DFT results

1. V₂Rh₆Pt (C2/m): r2SCAN meta-GGA mean V Bader volume 9.2 Å³, mean Rh Bader volume 14.7 Å³, mean Pt Bader volume 16.8 Å³